Task: estimate the r2SCAN+rVV10 result for an F atom (in C5HF6O2; bonded to C; F-C 1.35 Å; one of 3 alike) of reacted hexafluoroacetylacetone (enol) (split into C5HF6O2 (on Hf and O) and H (on O)) on bare monoclinic-phase HfO2 (001) substrate (adsorption density 0.95 nm⁻²) (remark: the surface is metastable, as it has a lower form; other products may be lower).
Answer: height above the adsorbate-free surface's top heavy atom 3.7 Å